DFT results

orthorhombic Cu3NiSe2S2 [Cmm2]
functional: PBEsol+DMFT
largest screened d-shell local moment in the paramagnetic phase: 0.176 Bohr magnetons
instantaneous d-shell moment (maximum over sites): 1.123 Bohr magnetons
m*/m_band: 1.159

Lu3TiO [P4/mmm], on the lattice of Gd3TiO
functional: PBEsol+DMFT
largest screened d-shell local moment in the paramagnetic phase: 1.057 Bohr magnetons
instantaneous d-shell moment (maximum over sites): 1.884 Bohr magnetons
m*/m_band: 1.545

trigonal Fe6CN2 [P-31m], at 15 GPa
functional: PBEsol+DMFT
largest screened d-shell local moment in the paramagnetic phase: 0.755 Bohr magnetons
instantaneous d-shell moment (maximum over sites): 1.929 Bohr magnetons
m*/m_band: 2.072

rhombohedral In2Ni3As [R-3m], on the lattice of Mg2Ni3As
functional: PBEsol+DMFT
largest screened d-shell local moment in the paramagnetic phase: 0.046 Bohr magnetons
instantaneous d-shell moment (maximum over sites): 0.949 Bohr magnetons
m*/m_band: 1.220

TiNiCo2 [P4/mmm]
functional: PBEsol+DMFT
largest screened d-shell local moment in the paramagnetic phase: 0.441 Bohr magnetons
instantaneous d-shell moment (maximum over sites): 1.615 Bohr magnetons
m*/m_band: 1.743

trigonal Ti2W7 [P-3m1], on the lattice of Hf2W7
functional: PBEsol+DMFT
largest screened d-shell local moment in the paramagnetic phase: 0.106 Bohr magnetons
instantaneous d-shell moment (maximum over sites): 1.584 Bohr magnetons
m*/m_band: 1.046

tetragonal ScRhInAl4 [P4/mmm]
functional: PBEsol+DMFT
largest screened d-shell local moment in the paramagnetic phase: 0.033 Bohr magnetons
instantaneous d-shell moment (maximum over sites): 1.090 Bohr magnetons
m*/m_band: 1.010

C11b Cr2Al [I4/mmm]
functional: PBEsol+DMFT
largest screened d-shell local moment in the paramagnetic phase: 0.275 Bohr magnetons
instantaneous d-shell moment (maximum over sites): 1.950 Bohr magnetons
m*/m_band: 1.330

tetragonal CoNi5Ir [I4mm]
functional: PBEsol+DMFT
largest screened d-shell local moment in the paramagnetic phase: 1.277 Bohr magnetons
instantaneous d-shell moment (maximum over sites): 1.755 Bohr magnetons
m*/m_band: 2.467

Fe2Ir5Si [Pbam]
functional: PBEsol+DMFT
remark: not the ground state
largest screened d-shell local moment in the paramagnetic phase: 2.417 Bohr magnetons
instantaneous d-shell moment (maximum over sites): 2.718 Bohr magnetons

TaNi7 [I4/mmm]
functional: PBEsol+DMFT
largest screened d-shell local moment in the paramagnetic phase: 0.260 Bohr magnetons
instantaneous d-shell moment (maximum over sites): 1.031 Bohr magnetons
m*/m_band: 1.820

tetragonal Sc5FeAg4 [P4/mmm]
functional: PBEsol+DMFT
largest screened d-shell local moment in the paramagnetic phase: 0.256 Bohr magnetons
instantaneous d-shell moment (maximum over sites): 1.688 Bohr magnetons
m*/m_band: 1.054